First-principles data

compound & system & method & remark & result \\
\hline
isolated neutral Kr–Cd diatomic system & krypton projectile, cadmium target at rest, energies in the laboratory system, classical scattering by the repulsive branch of the lowest state identified & scalar-relativistic r²SCAN & not checked against measurements & S$_n$(E = 175 eV) 421 eV Å²; S$_n$(E = 524 eV) 793 eV Å²; S$_n$(E = 1745 eV) 1490 eV Å²; S$_n$(E = 5236 eV) 2320 eV Å² \\
an isolated pair of neutral Ne and Rb atoms & lowest electronic state found, classical scattering by the repulsive part of the potential, Ne striking Rb at rest, by laboratory energy & scalar-relativistic r²SCAN & not checked against measurements & S$_n$(E = 124 eV) 119 eV Å²; S$_n$(E = 371 eV) 203 eV Å²; S$_n$(E = 1236 eV) 332 eV Å²; S$_n$(E = 3708 eV) 447 eV Å² \\
an isolated pair of neutral Co and As atoms & lowest electronic state found, classical scattering by the repulsive part of the potential, Co striking As at rest, by laboratory energy & scalar-relativistic r²SCAN & not checked against measurements & S$_n$(E = 179 eV) 315 eV Å²; S$_n$(E = 536 eV) 604 eV Å²; S$_n$(E = 1787 eV) 1080 eV Å²; S$_n$(E = 5360 eV) 1630 eV Å² \\
an isolated pair of neutral C and O atoms & lowest electronic state found, classical scattering by the repulsive part of the potential, C striking O at rest, by laboratory energy & scalar-relativistic r²SCAN & not checked against measurements & S$_n$(E = 175 eV) 94.5 eV Å²; S$_n$(E = 525 eV) 160 eV Å²; S$_n$(E = 1751 eV) 197 eV Å²; S$_n$(E = 5252 eV) 195 eV Å² \\
isolated neutral C–Rb diatomic system & carbon projectile, rubidium target at rest, energies in the laboratory system, classical scattering by the repulsive branch of the lowest state identified & scalar-relativistic r²SCAN & not checked against measurements & S$_n$(E = 114 eV) 63.7 eV Å²; S$_n$(E = 342 eV) 107 eV Å²; S$_n$(E = 1141 eV) 159 eV Å²; S$_n$(E = 3422 eV) 202 eV Å² \\
isolated neutral K–Co diatomic system & potassium projectile, cobalt target at rest, energies in the laboratory system, classical scattering by the repulsive branch of the lowest state identified & scalar-relativistic r²SCAN & not checked against measurements & S$_n$(E = 166 eV) 238 eV Å²; S$_n$(E = 499 eV) 430 eV Å²; S$_n$(E = 1663 eV) 777 eV Å²; S$_n$(E = 4990 eV) 1120 eV Å² \\
isolated neutral Si–Pd diatomic system & palladium projectile, silicon target at rest, energies in the laboratory system, classical scattering by the repulsive branch of the lowest state identified & scalar-relativistic r²SCAN & not checked against measurements & S$_n$(E = 479 eV) 568 eV Å²; S$_n$(E = 1437 eV) 1080 eV Å²; S$_n$(E = 4789 eV) 1820 eV Å²; S$_n$(E = 14368 eV) 2620 eV Å² \\
isolated neutral Na–Cl diatomic system & chlorine projectile, sodium target at rest, energies in the laboratory system, classical scattering by the repulsive branch of the lowest state identified & scalar-relativistic r²SCAN & not checked against measurements & S$_n$(E = 254 eV) 314 eV Å²; S$_n$(E = 763 eV) 507 eV Å²; S$_n$(E = 2542 eV) 785 eV Å²; S$_n$(E = 7626 eV) 934 eV Å² \\